First-principles data

Task: estimate the DFT-PBE result for boron on the silicon site in Mg<sub>2</sub>SnSiN<sub>4</sub> in I-4 (substituted fraction x = 1/4).
Answer: net spin moment of the cell 0.999 μB and largest spin moment on one atom 0.126 μB

Task: estimate the vdW-DF2 result for Ta substituting for Zr in ZrO2 in P42/nmc (12.5% Ta).
Answer: net spin moment of the cell 0.906 μB and largest spin moment on one atom 0.569 μB

Task: estimate the DFT (LDA) result for bismuth on the tin site in calcium orthostannate in Pbam (substituted fraction x = 1/4) (remark: doubtful).
Answer: net spin moment of the cell 0.498 μB and largest spin moment on one atom 0.084 μB

Q: What does DFT-PBEsol give for F substituting for O in antifluorite K2O in Fm-3m (1 in 8) (remark: doubtful)?
A: The net spin moment of the cell is 0.107 μB and the largest spin moment on one atom is 0.002 μB.

Task: estimate the DFT-r2SCAN result for niobium on the tungsten site in alpha-tungsten(VI) oxide in P4/ncc (substituted fraction x = 1/8) (remark: doubtful: the moment doesn't fit the electron count, so bands are partly filled on this k-mesh).
Answer: net spin moment of the cell 0.693 μB and largest spin moment on one atom 0.079 μB

Task: estimate the DFT-PBEsol result for a neutral germanium vacancy (site 3 of 15) in ordered Sn<sub>0.0625</sub>Ge<sub>0.9375</sub> in P3m1 (supercell of 48 atoms).
Answer: net spin moment of the cell 0.082 μB and largest spin moment on one atom 0.005 μB

Task: estimate the DFT-PBEsol result for gallium on the zinc site (site 2 of 2) in Mg<sub>2</sub>Zn<sub>2</sub>S<sub>3</sub>Se in Cm (ε<sub>biaxial</sub> = +1.6%, strain plane (10-10) in the ordered-cell basis, Ga doping level 12.5%) (remark: doubtful: the moment doesn't fit the electron count, so bands are partly filled on this k-mesh).
Answer: net spin moment of the cell 0.630 μB and largest spin moment on one atom 0.172 μB

Task: estimate the mBJ result for a neutral hydrogen vacancy (2-fold site) in magnesium hydride in Imma (supercell of 72 atoms).
Answer: net spin moment of the cell 1 μB and largest spin moment on one atom 0.061 μB

Task: estimate the rVV10 result for a neutral chlorine vacancy in rhombohedral chromium(III) chloride (supercell of 32 atoms) (remark: doubtful).
Answer: net spin moment of the cell 0.042 μB and largest spin moment on one atom 2.877 μB

Q: What does DFT (LDA) give for a neutral nitrogen interstitial in Si<sub>4</sub>N<sub>4</sub>SeO in Cm (supercell of 30 atoms)?
A: The net spin moment of the cell is 1 μB and the largest spin moment on one atom is 0.507 μB.

Task: estimate the DFT-r2SCAN result for a neutral hydrogen vacancy in NaLiSiH<sub>6</sub> in F-43m (supercell of 36 atoms).
Answer: net spin moment of the cell 1 μB and largest spin moment on one atom 0.109 μB

Q: What does r2SCAN+rVV10 give for a neutral molybdenum-on-selenium antisite (next to 2 Mo and 1 W) in ordered W<sub>0.5</sub>Mo<sub>0.5</sub>Se<sub>2</sub> in Pmma (supercell of 24 atoms)?
A: The net spin moment of the cell is 2 μB and the largest spin moment on one atom is 1.702 μB.